First-principles data

Within hybrid DFT (HSE06), Mn on La's site in hexagonal La2O3 [P-3m1] (charge -1, spin 5/2, about C3v symmetry, nucleus: Mn with 4 O at 2.08 to 2.15 Å, part of the defect and with the most spin) (remark: transition-metal guests' couplings missed their lab check; the orbital term is left out, and may be large) is found to have a manganese-55 hyperfine tensor eigenvalue closest to zero of -116 MHz, an intermediate-magnitude principal value of the ⁵⁵Mn hyperfine tensor of -116 MHz, a ⁵⁵Mn hyperfine matrix eigenvalue with the largest absolute value of -121 MHz and a ⁵⁵Mn A_iso (core-polarisation contribution) of -233 MHz.